Simulation summary

Mg6Ni2Sn in Immm
functional: r2SCAN
average QTAIM charge of Mg: 1.42 e
average QTAIM charge of Ni: -2.94 e
average QTAIM charge of Sn: -2.62 e

BiIr2O6 in P-31m
functional: r2SCAN
stiffness coefficient c11: 265 GPa
stiffness coefficient c12: 151 GPa
stiffness coefficient c13: 113 GPa
stiffness coefficient c33: 140 GPa
stiffness coefficient c44: 78.4 GPa
stiffness coefficient c15: 5.8 GPa

Hf3Ru4Ga in Pmmm
functional: r2SCAN
zz component of the Ga electric-field-gradient tensor in its principal axis system: 2.93 ×10²¹ V/m²
ηQ(Ga): 0.22
Ga quadrupolar coupling constant CQ (absolute value): 12.1 MHz
highest NQR transition frequency for Ga: 6.10 MHz

DyCoIn5 in P4/mmm
functional: r2SCAN
plasma energy: 4.42 eV
Fermi velocity vF (rms): 7.40 ×10⁵ m/s
ρ·λ: 19.2 ×10⁻¹⁶ Ω m²
lowest free-carrier plasma energy: 3.48 eV
maximum Drude plasma frequency: 4.83 eV
ρ × λ (best axis): 16.3 ×10⁻¹⁶ Ω m²